Simulation summary

We ran HSE06 on r²SCAN geometries on an O atom (bonded to 2 Ga and 1 Zn at 1.81 to 1.92 Å) in amorphous InGaZnO4 cooled from the melt at 3 K/ps (defect-free, quenched sample 4) (remark: such values missed their lab check; a learned potential made the glass) and found that its ¹⁷O C_Q is 5.96 MHz.